Calculated properties

## CaNi3 in R-3m, (01-12) surface
r²SCAN+rVV10 results
work function Φ: 3.57 eV

## Li2SrSiO4 in P3121
r²SCAN's bands fitted to HSE06's (with spin-orbit coupling) results
Eg of the adopted band structure in HSE06 with spin-orbit interaction: 6.47 eV